Calculated properties

Q: What does r²SCAN+rVV10 give for one H2O molecule in hydrogenated amorphous silicon nitride (SiN:H) with 20% H (modelled as Si44N62H26) (at one cell's lowest site, centred 2.13 Å from the nearest atom of the undisturbed glass, closest contact H to N 1.90 Å) (remark: not checked against measurements; the glass is a bond-switching model; for the intact gas, which may also react with the glass)?
A: The incorporation energy relative to the isolated gas species (negative if bound) is -0.90 eV and the ZPE correction to E_sol is 0.09 eV.

Task: estimate the RPBE on r²SCAN geometries result for an extra Rh atom in amorphous Mo2C (relaxed from the largest voids, mean over sites) (remark: not checked against measurements; a learned potential made the glass).
Answer: formation energy with μ_Rh = E(bulk Rh) 0.73 eV

Q: What does PBE0-D3(BJ) on r²SCAN+rVV10 geometries give for one NO molecule in densified a-SiO2 (at the minimum-energy site of one simulation cell, centre 2.51 Å from the closest atom of the guest-free glass, closest contact N···O = 2.57 Å) (remark: not checked against measurements; the glass is a bond-switching model; the search can miss sites where the gas takes an electron or reacts)?
A: The incorporation energy relative to the isolated gas species (negative if bound) is 0.19 eV.

Task: estimate the r²SCAN result for interstitial Ru in amorphous AlN (-1 charge state, Fermi level at the middle of the gap, averaged over supercells using the most stable site in each) (remark: not checked against measurements; a learned potential made the glass).
Answer: formation energy with μ_Ru = E(bulk Ru) 3.21 eV and solution energy relative to a free Ru atom -3.07 eV